Formula; Space group; Case; Method; Volume [Å³ per atom]
Mg2OsH6; Fm-3m; -1% biaxial strain in the (111) plane; PW91; 8
InVP2Cl2; Pm; (100) plane strained biaxially by -1%; rev-vdW-DF2; 21